{"compound": "film of PaN(111) on NaRhO2(0001)", "method": "r2SCAN+rVV10 with HSE06 band edges", "remark": "this method failed a lab check: a barrier's change between two metals on one substrate", "Schottky barrier Φ_n [eV]": 2.09, "Schottky barrier Φ_p [eV]": 1.16}
{"compound": "Ccce AuSn4(001) on Pnma SrH2(001)", "method": "r2SCAN+rVV10 with HSE06 band edges", "remark": "this method failed a lab check: a barrier's change between two metals on one substrate", "Schottky barrier Φ_n [eV]": 1.63, "Schottky barrier Φ_p [eV]": 2.58}
{"compound": "film of Au(111) on hexagonal ZnS(0001)A [4H polytype]", "method": "r2SCAN+rVV10 with HSE06 band edges", "remark": "this method failed a lab check: a barrier's change between two metals on one substrate", "Schottky barrier Φ_n [eV]": 2.02, "Schottky barrier Φ_p [eV]": 1.42, "measured": "Au on ZnS: Schottky barrier for electrons 2 eV (vacuum-cleaved, photoresponse)"}
{"compound": "film of Pa(101) on CrN(100)", "method": "r2SCAN+rVV10 with HSE06 band edges", "remark": "this method failed a lab check: a barrier's change between two metals on one substrate", "Schottky barrier Φ_n [eV]": 0.401, "Schottky barrier Φ_p [eV]": 1.22}
{"compound": "P4/mmm CoPt(100) on C2/m Sc2Si2O7(110)", "method": "r2SCAN+rVV10 with HSE06 band edges", "remark": "this method failed a lab check: a barrier's change between two metals on one substrate", "Schottky barrier Φ_n [eV]": 1.76, "Schottky barrier Φ_p [eV]": 4.63}
{"compound": "film of TbTe(100) on Lu2Ti2O7(100)", "method": "r2SCAN+rVV10 with HSE06 band edges", "remark": "this method failed a lab check: a barrier's change between two metals on one substrate; 4f levels left out", "Schottky barrier Φ_n [eV]": 0.444, "Schottky barrier Φ_p [eV]": 3.83}
{"compound": "Al(111)/LiCl(110)", "method": "r2SCAN+rVV10 with HSE06 band edges", "Schottky barrier Φ_n [eV]": 3.72}
{"compound": "film of Al(111) on CsAuCl3(112)", "method": "r2SCAN+rVV10 with HSE06 band edges", "remark": "this method failed a lab check: a barrier's change between two metals on one substrate", "Schottky barrier Φ_n [eV]": -0.000940, "Schottky barrier Φ_p [eV]": 0.840}